MoS₅SeW₂ in Cm, No. 8, two-dimensional crystal, 2L | r²SCAN+D3(BJ) (remark: doubtful) | electron affinity 4.4 eV
zinc-blende BP in F-43m, (110) surface, 9.6 Å film | DFT (PBE) | electron affinity 5.1 eV
theta-Al2O3 in C2/m, (100) surface, 11.6 Å film | DFT (PBEsol) | electron affinity 2.8 eV [experiment: Al2O3 (amorphous): electron affinity 3 eV]
monoclinic gallium telluride in C2/m, No. 12, two-dimensional crystal, number of layers: 1 | DFT (LDA) | electron affinity 3.7 eV
rhombohedral LaOF in R-3m, (0001) surface, 20.1 Å film | PBEsol+D3(BJ) | electron affinity 1.5 eV
SnGe3Te4 in Cm, (010) surface, 10.6 Å film | hybrid DFT (HSE06) | electron affinity 4.1 eV
SrCaSi (strontium calcium silicide) in Pnma, No. 62, (100) slab, d_slab = 8.1 Å | hybrid DFT (HSE06) | electron affinity 1.8 eV
beryllium oxide in P4₂/mnm, No. 136, (110) slab, d_slab = 8.2 Å | WC (remark: doubtful: the cell's symmetry or starting geometry may have kept it from a lower structure) | electron affinity 3.2 eV [experiment: BeO (P63mc): electron affinity 1.5 eV]
HfS2 in P63/mmc, sheet, 2 layers | PBE+D3(BJ) | electron affinity 5.9 eV
InTe in R3m, sheet, 1 layer | DFT (LDA) | electron affinity 3.9 eV
Bi₃SbSe₂Te₄ in Cm, No. 8, (010) slab, d_slab = 8.6 Å | DFT (PBEsol) | electron affinity 4.3 eV
In2PAs in R3m, (11-20) surface, 10.6 Å film | r²SCAN+D4 | electron affinity 4.0 eV
Ge2CO2 in I-4m2, sheet, 3 layers | r²SCAN+D3(BJ) | electron affinity 5.7 eV
AlAsBN in Cm, No. 8, (010) slab, d_slab = 5.3 Å | DFT (LDA) | electron affinity 4.1 eV
3R-molybdenum disulfide, two-dimensional crystal, 4L | DFT (LDA) (remark: doubtful) | electron affinity 4.5 eV [experiment: MoS2 (P63/mmc): electron affinity 4 eV]
hafnium titanate in P2₁, No. 4, (100) slab, d_slab = 9.7 Å | AM05 | electron affinity 4.8 eV